GaB3N4 (space group P-43m) by GGA-PBEsol → hole mass (harmonic mean over directions) 0.681 m_e, shear modulus (Hill average) 239.9 GPa, Young's modulus (Hill average) 574.3 GPa, highest zone-centre vibration of the computed cell 1012 cm⁻¹, energy of mixing from BN and GaN in the F-43m structure 327.6 meV/atom, Poisson's ratio (Hill average) 0.197
rhombohedral GeBi2Se4 (space group R3m) by r2SCAN meta-GGA → hole mass (harmonic mean over directions) 0.384 m_e
LaScGe2O7 (space group C2) by r2SCAN meta-GGA (remark: doubtful) → hole mass (harmonic mean over directions) 1.704 m_e
tetragonal InB3N4 (space group P-4m2) by r2SCAN meta-GGA (remark: doubtful) → hole mass (harmonic mean over directions) 0.734 m_e
monoclinic CrIn2N3 (space group C2/m) by r2SCAN meta-GGA (remark: doubtful) → hole mass (harmonic mean over directions) 0.598 m_e
cubic RhZrLiGe (space group F-43m) by GGA-PBEsol (remark: doubtful: two programs disagree under PBEsol) → hole mass (harmonic mean over directions) 0.918 m_e
Al6C3TeS2 (space group C2) by r2SCAN meta-GGA (remark: doubtful: the gap is so narrow that the bands may be inverted) → hole mass (harmonic mean over directions) 0.398 m_e
rhombohedral TlLuK2I6 (space group R3) by GGA-PBEsol → hole mass (harmonic mean over directions) 1.229 m_e, shear modulus (Hill average) 3.80 GPa, Young's modulus (Hill average) 10.37 GPa, elastic constant C11 20.48 GPa, elastic constant C12 13.52 GPa